Computed values

Within optB88-vdW//rev-vdW-DF2, the conversion of adsorbed CH3C(O)2CHC(CH)O and adsorbed oxygen into adsorbed CH3C(O)2CHC(C)O and adsorbed OH on Rh(100) (remark: the same calculation in rev-vdW-DF2 missed its lab check) is found to have a barrier height from the separately adsorbed reactants of 1.08 eV.
H* transfer to an acac ligand of Ir(acac)2* giving Ir(acac)* + Hacac* on Ir(100) (Hacac: acetylacetone (enol), acac: acetylacetonate) was studied in r2SCAN+rVV10//rev-vdW-DF2 (remark: the same calculation in rev-vdW-DF2 missed its lab check; the saddle is only one stage's, and another may be higher; the barrier may be far too high, as the path may not begin at the reactant's lowest pose; DFT didn't follow the whole path; the saddle is mainly another motion than the bond's breaking), where its barrier height from the separately adsorbed reactants equals 2.11 eV.
the reaction MoOCl4* + Al* → MoOCl3* + AlCl* on Mo(110) precovered with 14.3 Al per nm² (1.12 nm² cell) was studied in optB88-vdW//rev-vdW-DF2 (remark: the same calculation in rev-vdW-DF2 missed its lab check on clean surfaces' barriers; it may split as it lands; only an estimate, as no saddle converged), where its barrier height from the separately adsorbed reactants equals 0.69 eV.
Within optB88-vdW//rev-vdW-DF2, the reaction ZrCp2Cl2* + Al(CH3)2* → ZrCp2Cl* + Al(CH3)2Cl* on Al-terminated D023-ZrAl3(110) (remark: the same calculation in rev-vdW-DF2 missed its lab check; only an estimate, as no saddle converged) is found to have a barrier height from the separately adsorbed reactants of 0.48 eV.